First-principles data

Q: What does rev-vdW-DF2 give for the fragmentation of adsorbed CHCC into CH and C2 adspecies on Si-terminated CoSi2(111)?
A: The stretched C–C distance of the dissociating bond in the transition state is 2.19 Å, the ν_imag of the transition state (magnitude, slab frozen) is 308 cm⁻¹, the net QTAIM charge on the adsorbate in the transition state is -2.50 e and the zero-point energy contribution to the forward activation barrier is -0.07 eV.

Task: estimate the rev-vdW-DF2 result for CH3C(O)2CHC(CH3)O(ads) → CH3C(CH)O(ads) + CH3C(O)O(ads) on Ru(0001).
Answer: stretched C–C distance of the dissociating bond in the transition state 1.94 Å, ν_imag of the transition state (magnitude, slab frozen) 452 cm⁻¹, net QTAIM charge on the adsorbate in the transition state -1.20 e and zero-point energy contribution to the forward activation barrier -0.01 eV

Q: What does rev-vdW-DF2 give for the reaction chain-C6* → 2 CCC* on Si-terminated PtSi(011) (axes b < a < c) (chain-C6: a chain of bare carbon atoms)?
A: The stretched C–C distance of the dissociating bond in the transition state is 2.49 Å, the ν_imag of the transition state (magnitude, slab frozen) is 250 cm⁻¹, the net QTAIM charge on the adsorbate in the transition state is -3.24 e and the zero-point energy contribution to the forward activation barrier is -0.09 eV.

Q: What does rev-vdW-DF2 give for the reaction CCN* → CN* + C* on Rh(111)?
A: The stretched C–C distance of the dissociating bond in the transition state is 1.84 Å, the ν_imag of the transition state (magnitude, slab frozen) is 460 cm⁻¹, the net QTAIM charge on the adsorbate in the transition state is -0.73 e and the zero-point energy contribution to the forward activation barrier is -0.08 eV.

Task: estimate the rev-vdW-DF2 result for CHCCCHCHC(ads) → CCHCHC(ads) + CHC(ads) on Ir(211).
Answer: stretched C–C distance of the dissociating bond in the transition state 1.76 Å, ν_imag of the transition state (magnitude, slab frozen) 273 cm⁻¹, net QTAIM charge on the adsorbate in the transition state -0.95 e and zero-point energy contribution to the forward activation barrier -0.08 eV

Task: estimate the rev-vdW-DF2 result for the reaction cyclo[CCHCHCHCH]* → CHCHCHCHC* on N/Ti-terminated TiN(100).
Answer: stretched C–C distance of the dissociating bond in the transition state 2.32 Å, ν_imag of the transition state (magnitude, slab frozen) 259 cm⁻¹, net QTAIM charge on the adsorbate in the transition state -0.92 e and zero-point energy contribution to the forward activation barrier -0.08 eV

Task: estimate the rev-vdW-DF2 result for scission of surface-bound CH2C into surface-bound CH2 and a carbon adatom on the Al/Sc termination of Al3Sc(111).
Answer: stretched C–C distance of the dissociating bond in the transition state 2.20 Å, ν_imag of the transition state (magnitude, slab frozen) 529 cm⁻¹, net QTAIM charge on the adsorbate in the transition state -3.16 e and zero-point energy contribution to the forward activation barrier -0.12 eV

Task: estimate the rev-vdW-DF2 result for CCHCHCCCO(ads) → CCHCHCC(ads) + CO(ads) on Mo(111) (remark: the barrier may be too low, as DFT didn't follow the whole path).
Answer: stretched C–C distance of the dissociating bond in the transition state 2.07 Å, ν_imag of the transition state (magnitude, slab frozen) 119 cm⁻¹, net QTAIM charge on the adsorbate in the transition state -3.09 e and zero-point energy contribution to the forward activation barrier -0.05 eV